DFT results

RuCl₂(CO) adsorbed on CsCl-type RuSi(110) with Ru/Si termination
functional: rev-vdW-DF2
shortest bond from adsorbate Ru to surface Si: 2.29 Å
shortest bond from adsorbate Ru to surface Ru: 2.85 Å
shortest bond from adsorbate Cl to surface Ru: 2.44 Å
Ru-C bond length within the adsorbate: 1.84 Å
C-O bond length within the adsorbate: 1.16 Å
Ru-Cl bond length within the adsorbate: 2.35 Å